1. amorphous indium-gallium oxide (1:5 In:Ga), Ga atom (bonded to 4 O; 3.42 Å from the defect) at an O vacancy holding one H (charge +1; as H on metal; the missing O was bonded to 3 Ga; nearest metals Ga at 1.9 Å, Ga at 2.2 Å, Ga at 2.5 Å, Ga at 3.4 Å and Ga at 3.4 Å): r²SCAN (remark: such values missed their lab check; a learned potential made the glass; includes a lasting rearrangement of the glass) ⁷¹Ga quadrupolar coupling constant C_Q 22.6 MHz, EFG asymmetry parameter η 0.72
2. TiSi2(131) surface step CH3CH(CH3)O(ad) → CH3CH(CH2)O(ad) + H(ad) (Strukturbericht C54, Si/Ti-terminated, cell edges a < b < c): rev-vdW-DF2 carbon-hydrogen distance in the activated complex (bond being broken) 1.72 Å, imaginary frequency of the transition state (magnitude, rigid slab) 527 cm-1, net Bader charge of the adsorbate at the transition state -1.23 e, ZPE correction to the forward barrier -0.21 eV